{"formula": "Pd2AgZn6", "sg": "P-62m", "case": "(10-10) surface, 19.2 Å film", "xc": "vdW-DF-C09", "electron work function [eV]": 4.2}
{"formula": "orthorhombic As3Ga5InP3", "sg": "Pmm2, orthorhombic", "case": "neutral O interstitial defect, 24-atom cell", "xc": "r2SCAN+rVV10", "calculated width of the largest electronic gap close to E_F [eV]": 1.248, "calculated highest occupied to lowest unoccupied eigenvalue gap [eV]": 1.248}